Simulation summary

SrMgP3O2N5 (P21/c), (001) surface, ending in P over 2 N, from the bulk band edges | r2SCAN meta-GGA | ionization energy 5.69 eV
RuSrO3(0 0 1) (P21/m), O-terminated, with Sr beneath, from the bulk band edges | r2SCAN meta-GGA | ionization energy 5.01 eV